Simulation summary

## La<sub>2</sub>AlSi(100) slab (P2<sub>1</sub>/m, #11), 11.7 Å thick film
PET-MAD-S 1.6 (machine-learned potential) results
surface energy per unit area: 1.1 J/m2

## Pd6AuIn8 (R-3), (10-11) surface, 12.5 Å film
PET-OMat-S (machine-learned potential) results
surface energy per unit area: 0.8 J/m2

## VMo4GeSi2 (I4/mcm), (101) surface, 8.6 Å film
BLYP results
remark: doubtful: it includes the strain energy of another functional's geometry
surface energy per unit area: 1.4 J/m2

## Au2AgCuIn (R3m), (11-20) surface, 8.9 Å film
r2SCAN results
surface energy per unit area: 0.6 J/m2

## Y2SiSe (R-3m), (11-20) surface, 10.1 Å film
LDA results
remark: doubtful: it includes the strain energy of another functional's geometry
surface energy per unit area: 1.5 J/m2

## calcium tungstate(100) slab (I4<sub>1</sub>/amd, #141), 11.0 Å thick film
r2SCAN results
surface energy per unit area: 0.4 J/m2

## Au<sub>3</sub>Ag<sub>2</sub>Sn<sub>3</sub>(10-11) slab (P6<sub>3</sub>/mcm, #193), 11.2 Å thick film
WC results
remark: doubtful: it includes the strain energy of another functional's geometry
surface energy per unit area: 0.9 J/m2

## Au<sub>2</sub>Ag<sub>3</sub>(001) slab (Immm, #71), 14.3 Å thick film
MACE-MPA-0 (machine-learned potential) results
surface energy per unit area: 0.8 J/m2

## calcium hexafluorotitanate(001) slab (Fm-3m, #225), 8.2 Å thick film
PET-MAD-S 1.6 (machine-learned potential) results
surface energy per unit area: 0.3 J/m2

## MgSc2Se (R-3m), (11-20) surface, 9.0 Å film
HSE06 results
remark: doubtful: it includes the strain energy of another functional's geometry
surface energy per unit area: 1.0 J/m2

## BaPdNiGa (R3m), (11-20) surface, 4.3 Å film
LDA results
remark: doubtful: it includes the strain energy of another functional's geometry
surface energy per unit area: 1.3 J/m2

## Sc<sub>2</sub>SbS(11-20) slab (R3m, #160), 9.3 Å thick film
r²SCAN+SOC results
surface energy per unit area: 1.0 J/m2

## Cs2SnHgBr6 (R-3), (11-20) surface, 12.0 Å film
r²SCAN+rVV10 results
remark: doubtful: it includes the strain energy of another functional's geometry
surface energy per unit area: 0.2 J/m2

## ZrW<sub>2</sub>MoN<sub>2</sub>(110) slab (P4mm, #99), 4.3 Å thick film
HSE06 results
remark: doubtful: it includes the strain energy of another functional's geometry
surface energy per unit area: 1.9 J/m2

## Hf<sub>6</sub>CN<sub>2</sub>(11-20) slab (P-31m, #162), 5.6 Å thick film
HSE06 results
remark: doubtful: it includes the strain energy of another functional's geometry
surface energy per unit area: 2.6 J/m2

## LiNbO3-type magnesium metastannate(11-20) slab, 10.5 Å thick film
rigid-ion Morse (force field) results
surface energy per unit area: 2.0 J/m2